Computed values

- cyclo[C(CH2)CCHCHCH] adsorbed on Si-terminated PtSi(011) (axes b < a < c) precovered with 15.8 Si per nm², 1.58 nm² cell: optB88-vdW//rev-vdW-DF2 (remark: the same calculation in rev-vdW-DF2 missed its lab check on clean surfaces; the surface itself rearranges; the search may have missed a lower arrangement of the layer) formation energy (against CH4(g) and H2(g)) 5.61 eV, change in adsorption energy from the clean surface (positive if weaker) -0.45 eV
- gaseous Ni(CO)2(N2), name: dicarbonyl(dinitrogen)nickel: binary-encounter-Bethe (BEB) theory on G0W0 levels//ωB97X-D3(BJ) (remark: not checked against measurements) peak total electron-impact ionization cross section 13.4 Å², electron energy at the peak of the ionization cross section 103 eV
- clean Ru(0001), band of the twist of CH2 bonded to three Ru (mixed with the antisymmetric Ru-C stretch of CH2 bonded to three Ru; one mode per cell) at the reacting site after the step Me* → CH2* + H* (earlier: Me is adsorbed alone), 1.0 nm² cell: rev-vdW-DF2 (remark: such values missed their lab check in r2SCAN+rVV10; the product may have lower forms) harmonic wavenumber 421 cm-1
- gas-phase Co(CH2CHCH2)(CO)2 + HI → CoH(CH2CHCH2)I(CO)2 oxidative addition transition state, singlet path, step 2 of 2: ωB97X-D3(BJ) magnitude of the imaginary frequency 110 cm-1, total Hirshfeld charge on the first reactant's atoms 0.09 e
- amorphous In-Ga-Zn-O (In:Ga:Zn = 2:3:1), O atom (neighbours Ga at 1.81 Å (which has 4 O), Zn at 1.90 Å (4 O), Zn at 2.00 Å (3 O); 3.02 Å from the defect) at an O vacancy (charge 0; the missing O was bonded to 2 In, 1 Ga and 1 Zn; nearest metals Zn at 1.4 Å, In at 1.8 Å, In at 2.3 Å, Ga at 2.7 Å and Ga at 3.8 Å): HSE06 ΔSCF on r²SCAN geometries (remark: not checked against measurements; a learned potential made the glass) core-level O 1s binding-energy shift (relative to its element's mean in the defect-free film) -0.34 eV
- V_O near the HfSiO4/Si(001) interface, 2.7 Å into the amorphous HfSiO4 from interface 1, the upper (001) face of Si against HfSiO4, total charge 0, reaction: the O vacancy + H2 → 2 H on its cations: HSE06 (remark: one path at one site in one model; an end point may not be fully relaxed; the path dips below its end; the end differs between HSE06 and r2SCAN; not checked against measurements) energy of the final state relative to the neutral site alone and H2 in the gas -0.58 eV
- reaction WO2Cl2* + Si* → WO2Cl* + SiCl* on Si-terminated tetragonal WSi2(112) precovered with 12.9 O per nm², 1.24 nm² cell: r²SCAN+rVV10//rev-vdW-DF2 (remark: the same calculation in rev-vdW-DF2 missed its lab check on clean surfaces' barriers; the barrier may be far too high, as the path may not begin at the reactant's lowest pose; the surface itself rearranges; the layer rearranges into a higher form than its reference, and a lower one may exist; may include a further rebuilding of the surface; only an estimate, as no saddle converged; it binds differently on the clean surface) energy of the transition state less that on the clean surface, both relative to the gas 5.05 eV
- WZ Al0.86Sc0.14N(0001) between N-terminated MoN(0001) plates with no voltage across them, 8 cation planes thick, ordered alloy with zigzag chains of the rarer cation, NiAs-type MoN strained to fit the film, abrupt single-domain model: r²SCAN+rVV10 (remark: the same calculation in HSE06 missed its lab check; an electrode reconstructed; sensitive to spin) electron barrier (interface that the polarization points away from) 2.74 eV, electron barrier (interface that the polarization points toward) 3.47 eV, hole barrier (interface that the polarization points away from) 1.19 eV, hole barrier (interface that the polarization points toward) 0.45 eV
- SrO-terminated (001) surface of tetragonal SrTiO3, bare before adsorbing 7.4 HCl per nm², removal of one surface atom as H2O(g), 1.21 nm² cell: HSE06//r²SCAN+rVV10 (remark: not checked against measurements; a rebuilt layer, which a real surface needn't reach; an upper bound) removal energy (at the easiest site found, with any ligands taken from the surface) 0.86 eV
- amorphous In-Ga-O with In:Ga = 1:2, Ga atom (bonded to 4 O at 1.83 to 1.88 Å), defect-free, quenched sample 6: LAK on r²SCAN geometries (remark: such values missed their lab check; a learned potential made the glass) quadrupole coupling C_Q of ⁷¹Ga 26.4 MHz
- amorphous In-Ga-O with In:Ga = 2:1, In atom (bonded to 6 O at 2.05 to 2.32 Å), defect-free, quenched sample 6: r²SCAN with semicore states (remark: such values missed their lab check, which had only other elements; a learned potential made the glass; the sign means little, as η is near 1) quadrupole coupling C_Q of ¹¹⁵In 302 MHz
- near-interface Ga dangling bond backed by three N, Al2O3 on Al0.25Ga0.75N(0001), 0.9 Å into the Al0.25Ga0.75N from interface 1, the Ga face, (0001), of Al0.25Ga0.75N against Al2O3, total charge 0, reaction: among the atoms of Ga-F + H2O, a step that breaks Ga-F, O-Al, Al-F and O-H and forms O-H, Al-O and Al-F: r2SCAN (remark: one path at one site in one model; the reactants have a lower arrangement; not checked against measurements) reaction energy (final less initial state) -0.17 eV
- the reactant complex of the gas-phase oxidative addition IrCl3 + N2H4 → Ir(NH2)2Cl3, triplet: ωB97X-D3(BJ) N-N distance (bond that the reaction breaks) 1.45 Å, N-N Mayer bond order (bond that the reaction breaks) 1.05, Ir-N distance (shorter bond that the reaction forms) 2.07 Å, Ir-N Mayer bond order (shorter bond that the reaction forms) 0.59, Ir-N distance (longer bond that the reaction forms) 2.94 Å, Ir-N Mayer bond order (longer bond that the reaction forms) 0.09
- reaction SiH3CH3* → CH3* + SiH3* on Ni/Si-terminated NiSi(111) precovered with 1.9 dmap per nm², 1.54 nm² cell, dmap: 1-dimethylamino-2-propoxide: RPBE//rev-vdW-DF2 (remark: the layer has a lower arrangement that the search missed; a lower path, on which other bonds change too, may exist; the clean surface was searched harder than the layer; the clean surface's cell may differ in width) energy of the transition state less that on the clean surface, both relative to the gas 1.19 eV
- substitutional Zn on the S site in freestanding 2H-MoS2 monolayer: dielectric-dependent range-separated hybrid r²SCAN most stable charge with Fermi level in mid gap 0.00 e, highest stable charge 1 e, lowest stable charge -1 e
- amorphous In-Zn-O with In:Zn = 1:1, O atom (bonded to 3 In and 1 Zn; 2.84 Å from the defect) at interstitial H (charge -1; as a hydroxyl; nearest metals In at 2.5 Å, In at 2.7 Å, In at 2.8 Å, In at 2.8 Å and In at 3.1 Å): r2SCAN (remark: not checked against measurements; a learned potential made the glass; it may ionize in a larger cell; metals trap two of the electrons, and in HSE06 such forms are almost never as stable as charge +1; without the cell's charged background, about 0.2 eV higher per unit of positive charge; with the core hole its sign may differ) initial-state O 1s binding-energy shift (relative to its element's mean in the defect-free film) 0.01 eV, initial-state O 1s binding-energy shift (relative to the same atom without the defect) -0.24 eV
- TaN(001)–amorphous HfO2–TaN(001) junction with O added at an areal density of 4.8 nm⁻², Si on Hf's site (3.0 Å into the amorphous HfO2 from the electrode's outer plane; nearest its centre are Si at 0.0 Å, O at 1.6 Å and O at 1.6 Å) in a stack: PBEsol on r²SCAN geometries (remark: atoms' shifts narrowly missed their lab check; one small model of the interface; the stack has a lower, rebuilt form; includes a wider rearrangement of the stack) initial-state Ta 4f binding-energy shift caused by the defect (one atom 3.3 Å from the defect's centre) 0.02 eV, initial-state O 1s binding-energy shift caused by the defect (one atom 3.4 Å from the defect's centre) -0.35 eV, initial-state Ta 4f binding-energy shift caused by the defect (one atom 3.5 Å from the defect's centre) 0.08 eV, initial-state Hf 4f binding-energy shift caused by the defect (one atom 3.5 Å from the defect's centre) 0.66 eV, initial-state O 1s binding-energy shift caused by the defect (one atom 3.6 Å from the defect's centre, the lower in value of 2 sorts there) -0.41 eV, initial-state O 1s binding-energy shift caused by the defect (one atom 3.6 Å from the defect's centre, the higher in value of 2 sorts there) -0.04 eV
- amorphous In-Ga-Zn-O (In:Ga:Zn = 5:1:6), O atom (bonded to 3 In and 1 Ga at 1.87 to 2.39 Å), defect-free, quenched sample 7: LAK on r²SCAN geometries (remark: such values missed their lab check; a learned potential made the glass) quadrupole coupling C_Q of ¹⁷O 2.55 MHz
- Si0.5Ge0.5(100), with OH on each dimer's Si and H on its Ge, on alternate sides of the row, etch step (*Ge)2(*GeH)Si(OH) + H2O(g) + H2O(g) → (*Ge)(*GeH)Si(OH)2 + *GeH + H2O(g) (H2O breaking the Si-Ge back bond, with a second H2O as the proton's relay), at the Si that starts bonded to O at 1.66, Ge at 2.39, Ge at 2.39 and Ge at 2.46 Å, whose 2.39 Å bond breaks, 1.22 nm² cell: r²SCAN+rVV10 (remark: one random arrangement of the alloy) lower bound on the transition state's imaginary frequency 532 cm-1
- wurtzite Al0.67Sc0.33N(0001) film sandwiched between Ti-terminated TiN(111) electrodes under short-circuit conditions, 8 cation planes thick, ordered alloy with zigzag chains of the rarer cation, rock-salt TiN strained to fit the film, single domain, with Y in place of all the outermost cations at its top interface, polarized away from the top interface: PBEsol with a finer k-mesh on r²SCAN+rVV10 geometries (remark: the same calculation in HSE06 missed its lab check; the electrode is strained by up to 5.6%; carriers spilled into the film in r2SCAN+rVV10, so barriers and fields reflect a pinned band edge, not the interface) electron barrier (interface that the polarization points away from) -0.70 eV, electron barrier (interface that the polarization points toward) 1.65 eV, hole barrier (interface that the polarization points away from) 3.74 eV, hole barrier (interface that the polarization points toward) 1.39 eV
- W(OH)Cl4 + H2O → W(OH)2Cl3 + HCl (gas-phase protonolysis): transition-state theory with Eckart tunneling on PBE0-D3(BJ)//ωB97X-D3(BJ) (remark: the same calculation in ωB97M-V missed its lab check on rates; strong spin-orbit coupling is left out) log10 of the rate constant in cm³ molecule⁻¹ s⁻¹ (100 °C, high-pressure limit) -14.1, log10 of the rate constant in cm³ molecule⁻¹ s⁻¹ (200 °C, high-pressure limit) -14.1, log10 of the rate constant in cm³ molecule⁻¹ s⁻¹ (300 °C, high-pressure limit) -14.0, log10 of the rate constant in cm³ molecule⁻¹ s⁻¹ (400 °C, high-pressure limit) -13.9
- reaction Ti(N(CH3)2)2(NH2)(Cp)* → Ti(HN(CH3)2)(N(CH3)2)Cp(NH)* on N/Ti-terminated TiN(100): RPBE//rev-vdW-DF2 (remark: this method puts whole depositions too far uphill) reaction energy (each species adsorbed separately) 0.27 eV
- RuTi [Pm-3m], Mg migration by the vacancy mechanism, on Ru's site, paired with a vacancy of Ru: PBEsol on r²SCAN geometries (remark: the same calculation in r2SCAN missed its lab check; an upper bound) activation energy of diffusion at a fixed vacancy concentration 4.09 eV
- [TiCl(OH)3(H2O)2]− in water, distorted octahedral, doublet: B3LYP-D4/C-PCM with no outer waters O-H bond length of the most positive H 0.971 Å, zero-point energy 227.2 kJ/mol, coordination number of Ti 6
- wurtzite AlN [P63mc], Na on Al's site, net spin 2 μB at charge 0 and 1 μB at charge -1, in a metastable form at charge -1: DD-r²SCAN (remark: such barriers missed their lab check, and real ones can be far lower) Marcus capture barrier (hole capture at charge -1) 0.39 eV
- CH3 on Si-terminated CoSi2(111) with 5.4 Co atoms per nm² preadsorbed, 1.12 nm² cell: optB88-vdW//rev-vdW-DF2 (remark: the same calculation in rev-vdW-DF2 missed its lab check on clean surfaces; the program warned about an electronic state) adsorption energy (negative if bound) -2.09 eV, change in adsorption energy from the clean surface (positive if weaker) 0.23 eV
- nitrogen on the oxygen site near the interface of a-Al2O3 on a-InGaZnO4, 1.4 Å into the amorphous Al2O3 from interface 2, at a site bonded to 3 Al: HISS (remark: one site in one model; one charge is only metastable; includes a wider rearrangement of the stack; not converged with the cell's size; an unsure charge correction; the same calculation in HSE06 missed its lab check) transition level above valence band of amorphous InGaZnO4 (+4/+3) 3.69 eV
- Ge(100)-(2×1), with one OH and one H on each dimer, and every OH on the same side of the row, N atom (in C9H17N2Zr; bonded to 2 C and Zr; accepting an H bond from O; one of 2 alike) of the adsorbed product of the step O-H* + ZrCp(NMe2)3 → O-Zr(C5H5)(NMe2)2* + HNMe2, coverage 0.78 per nm²: HSE06 ΔSCF on r²SCAN+rVV10 geometries (remark: not checked against measurements; the product may have lower forms) core-level N 1s binding-energy shift (relative to N bonded to 2 C and Zr in gaseous ZrCp(NMe2)3, a mean over 3 such atoms) -0.44 eV
- bare Au(111), ordered monolayer of the carboxylic acid C13H10O2 (R-COOH → RCOO* + ½ H2, R = biphenyl-4-yl): optB88-vdW on rev-vdW-DF2 geometries (remark: not checked against measurements; without the herringbone reconstruction; a small difference, which magnifies errors) reaction energy per added molecule (on going from 3.43 to 3.92 per nm², negative if favourable) -0.6 eV, reaction energy per added molecule (on going from 3.92 to 4.58 per nm², negative if favourable) -1.8 eV
- clean NiAl(110) surface, ordered monolayer of the thiol C6H6S (R-SH → RS* + ½ H2, R = phenyl), 3.46 molecules per nm², 2 per cell: rev-vdW-DF2 (remark: this kind of calculation missed its lab check; such tilts were far too large) mean tilt of the tails from the surface normal 42.5 degrees
- alpha-quartz silicon(IV) oxide [P3221, No. 154], H-vacancy pair (H_i–v_Si), net spin 1 μB at charge 0 and 0 μB at charge -1, in a metastable form at charge 0 and -1: HSE06 transition level above valence band (0/-1) 2.90 eV, transition level below conduction band (0/-1) 4.92 eV
- reaction Rh(C2H4)2(Cp)* → Rh(cyclo[CCHCHCHCH])(C2H4)2* + H* on Rh(211) precovered with 7.3 CO per nm², 1.78 nm² cell: rev-vdW-DF2 C-H distance in the transition state (breaking bond) 1.64 Å, magnitude of the transition state's imaginary frequency (rigid slab) 722 cm-1, net Bader charge on the adsorbate in the transition state 0.14 e, zero-point correction to the forward barrier -0.18 eV